Computed values

We ran rev-vdW-DF2 on solid Al2(C11H23NO3)2(Me)2 (C11H23NO3 has SMILES COCCN(CC(C)(C)[O-])CC(C)(C)[O-]) (molecular crystal, space group P-1, 1 formula unit per primitive cell) and found that its shortest intermolecular Al···C distance is 4.38 Å.